formula	symmetry	method	remark	result	lab value
rhombohedral CuMn3O8	R-3m, #166	DFT (r2SCAN)	-	Curie–Weiss θ -26 K	-
orthorhombic MnThSe3	Cmcm, #63	DFT (r2SCAN)	-	Curie–Weiss θ -123 K	-
monoclinic Ti2O3	Cc, #9	DFT (r2SCAN)	-	Curie–Weiss θ 1.8 K; slowest spin-wave velocity vsw 19 km s⁻¹	-
monoclinic CsTl2MnI8	P2/m, #10	DFT (r2SCAN)	-	Curie–Weiss θ 32 K	-
cubic Ra2SrRuO6	Fm-3m, #225	DFT (r2SCAN)	With all its spins parallel, the crystal lies 11 meV per spin above this order in r2SCAN, which is far more than in the model. So its spins don't follow the model, and none of these values can be relied on	Curie–Weiss θ 33 K	-
tetragonal BaEuAg2Se2F2	P4mm, #99	r2SCAN+U	-	Curie–Weiss θ -2.4 K	-
Sc4CoNi2Rh	R-3m	DFT (r2SCAN)	-	Curie–Weiss θ 195 K	-
monoclinic CoBr3	C2/m, #12	DFT (r2SCAN)	-	Curie–Weiss θ 105 K	-
Mn2FeSnO6	P1	DFT (r2SCAN)	-	Curie–Weiss θ -392 K; bandwidth of spin-wave excitations 50 meV; spin-wave stiffness coefficient 70 meV Å²; exchange stiffness constant Aex 1.0 pJ/m	-
tetragonal HfTi2Bi	P4/mmm, #123	DFT (r2SCAN)	The state that began with all its spins parallel has lost its moments, and lies 21 meV per spin above this order in r2SCAN, which is far less than parallel spins do in the model. So its spins don't follow the model, and none of these values can be relied on	Curie–Weiss θ -341 K	-
orthorhombic Sc2FeSi2	Immm, #71	DFT (r2SCAN)	-	Curie–Weiss θ -301 K; spin-wave velocity vsw (maximum) 72 km s⁻¹	-
orthorhombic Co2NiGe2	Pmma, #51	DFT (r2SCAN)	-	Curie–Weiss θ 71 K	-
tetragonal Rb4PdSbCl12	P4/mmm, #123	DFT (r2SCAN)	-	Curie–Weiss θ 16 K	-
La2Sc2Mg15	R-3m	DFT (r2SCAN)	-	Curie–Weiss θ 189 K	-
tetragonal FrEu2Cr2F11	I4/mmm, #139	r2SCAN+U	-	Curie–Weiss θ -8.9 K	-
cubic Ti6PdGe	Pm-3, #200	DFT (r2SCAN)	-	Curie–Weiss θ 3.5 K	-
Gd2C2BrCl	Cm	DFT (r2SCAN)	-	Curie–Weiss θ -22 K	-
rhombohedral V7Ni6	R-3m, #166	DFT (r2SCAN)	-	Curie–Weiss θ 109 K	-
ZrTi4Co	C2/m	DFT (r2SCAN)	-	Curie–Weiss θ 28 K	-
LiEuPSe4	Ama2	r2SCAN+U	-	Curie–Weiss θ -1.7 K	-
Eu5Cd2Sb5O	Cmcm	r2SCAN+U	-	Curie–Weiss θ 20 K	-
monoclinic NiCr2Se4	C2/m, #12	DFT (r2SCAN)	-	Curie–Weiss θ -31 K	-
A15 V3Au	-	DFT (r2SCAN)	-	Curie–Weiss θ 331 K	-
La4Ag3In2	C2/m	DFT (r2SCAN)	-	Curie–Weiss θ 108 K	-
murdochite-type Ni6MnO8	-	DFT (r2SCAN)	-	Curie–Weiss θ -382 K	-
wadsleyite-type Mn2GeO4	-	DFT (r2SCAN)	-	Curie–Weiss θ -388 K	Mn2GeO4 (α, olivine, Pnma): Curie-Weiss temperature = -162 K (powder, Curie-Weiss fit above 60 K, magnetic susceptibility)
rhombohedral Zn2FeCr3O8	R-3m, #166	DFT (r2SCAN)	-	Curie–Weiss θ -262 K	-
tetragonal Sc2ZrSn	P4/mmm, #123	DFT (r2SCAN)	-	Curie–Weiss θ 244 K	-
monoclinic VMo2S4	C2/m, #12	DFT (r2SCAN)	-	Curie–Weiss θ -409 K	-
monoclinic Ba4LaRu3O12	C2/m, #12	DFT (r2SCAN)	-	Curie–Weiss θ -327 K	-
monoclinic EuLu2Po4	P2/m, #10	r2SCAN+U	-	Curie–Weiss θ 3.4 K	-
V5Mo4Ni	P4/mmm	DFT (r2SCAN)	-	Curie–Weiss θ 210 K	-